Crystal	Symmetry	System	Functional	Median free path (heat carriers) [nm]	Median speed (heat carriers) [km/s]	Median lifetime (heat carriers) [ps]
K2PdCl4	P4/mmm	at 300 K	r2SCAN+rVV10	9.4	1.7	5.5
Mo2MgO5	Cmcm	at T = 600 K	r2SCAN+U	14	3.4	3.5
Sn3PtS8	R-3m	at T = 300 K	r2SCAN+rVV10	100	3.1	27
RhFeMgO4	P4122	at T = 300 K	r2SCAN+U	170	3.5	41
Ga2MgI8	C2/m	at T = 300 K	r2SCAN+rVV10	8.7	1.2	6.7
TaAlMg2N4	Pmn21	at T = 600 K	r²SCAN	150	3.6	34
Cu2BaSi2O7	Pnma	at T = 600 K	r²SCAN	11	2.6	3.5
InBa4SbO8	Cmmm	at T = 300 K	r²SCAN	32	2.6	10